Calculated properties

Q: What does GGA-PBEsol give for CuAuIn$_2$Te$_4$ in I$\bar{4}$, no. 82?
A: The bulk modulus is 51 GPa.

Q: What does PBEsol on HSE06 bands + SOC give for ordered Sr$_{0.5}$Ca$_{0.5}$Te in P4/mmm, no. 123?
A: The directionally averaged electron mobility at 300 K is 65.79 cm²/Vs, the μ$_n$ (⊥ c, T = 300 K) is 64.89 cm²/Vs, the electron mobility along the c axis at 300 K is 67.59 cm²/Vs, the Tr(μ$_h$)/3 at T = 300 K is 51.06 cm²/Vs, the hole mobility in the ab plane at 300 K is 51.75 cm²/Vs and the μ$_h$ along c at 300 K is 49.67 cm²/Vs.

Task: estimate the GGA-PBEsol result for AgHg$_2$ScSe$_4$ in I$\bar{4}$2m, no. 121 (using the AgHg$_2$AlSe$_4$ cell parameters) (remark: without LO-TO splitting).
Answer: highest Γ-point phonon frequency 286 cm-1

Q: What does SOGGA11 give for YNiP2 in I-4m2?
A: The ab-plane ρ × λ is 17.76 10⁻¹⁶ Ω m² and the c-axis resistivity scaling figure of merit (ρ$_{0λ}$) is 14.45 10⁻¹⁶ Ω m².

Q: What does PET-OMat-S (machine-learned potential) give for MoAl2Cu in Pmmm?
A: The mean atomic volume is 14.4 A^3/atom.

Task: estimate the r²SCAN result for Sc$_2$Au$_3$Ag in P4mm, no. 99 (remark: without LO-TO splitting).
Answer: highest Γ-point phonon frequency 231 cm-1

Q: What does r²SCAN+D3(BJ)-ATM give for Sr$_4$AsBiO in I4mm, no. 107?
A: The minimum optical phonon frequency ω$_{min}$ at the Γ point (imaginary modes negative) is 62.96 cm-1, the mean high-frequency relative permittivity is 7.350 and the polarization-averaged long-wavelength refractive index is 2.711.

Q: What does PBEsol+DMFT give for TiWSTe$_3$ in Cm, no. 8?
A: The largest persistent d-electron local moment in the paramagnet is 0.131 Bohr magnetons and the highest instantaneous on-site magnetic moment of the d electrons is 1.511 Bohr magnetons.